HSEsol gives the Mg_Si–Mg_Si pair in α-quartz SiO₂ (P3₂21) (lowest formation energy configuration for each q) (remark: depends on the cell's size; not checked against measurements) a pressure dependence of the (0/-1) level above E_V, d(E_T − E_V)/dP of 67 meV/GPa and a ∂(E_CBM − ε(0/-1))/∂P of 37 meV/GPa.